First-principles data

* K4SnSiO6 [P21/m]: PBEsol energy of mixing from K2SnO3 and K2SiO3 in the Pnma structure 35.28 meV/atom
* K8Sn3SiO12 [Pm]: PBEsol (remark: doubtful: the cell and its end members may not have kept one structure) energy of mixing from K2SnO3 and K2SiO3 in the Pnma structure 25.74 meV/atom